Computed values

| Compound | Space group | Method | Volume [Å^3/atom] |
|---|---|---|---|
| fergusonite lutetium niobate | - | optPBE-vdW | 12 |
| HfTiGa₂ | P4/mmm, #123 | DFT (r2SCAN) | 17 |